Task: estimate the GGA-PBEsol result for Al2 Cu1 Ni2 Pt1 [P4̄m2] (external pressure of 20 GPa).
Answer: relative volume change -10.94 %

Task: estimate the GGA-PBE result for Mo1 O6 W1 [P4/mmm] (external pressure of 9 GPa).
Answer: relative volume change -3.684 %

Q: What does PBE+D3(BJ) give for AlB7P8 [P-6m2] (at 6 GPa)?
A: The relative volume change is -12.15 %.

Q: What does rev-vdW-DF2 give for Cd2 Ga2 O5 [P3̄m1] (external pressure of 2 GPa)?
A: The relative volume change is -2.415 %.

Q: What does GGA-PBEsol give for zirconium titanate [P4̄m2] (external pressure of 6 GPa)?
A: The relative volume change is -3.044 %.

Q: What does GGA-PBE give for AlB2-type ScB2 [P6/mmm] (at 6 GPa)?
A: The relative volume change is -2.934 %.

Task: estimate the GGA-PBE result for Hf1 O8 Zr3 [R3̄m] (external pressure of 7.5 GPa).
Answer: relative volume change -2.904 %

Task: estimate the GGA-PBEsol result for Cu3 Ir3 V2 [P4̄m2] (external pressure of 10 GPa).
Answer: relative volume change -3.657 %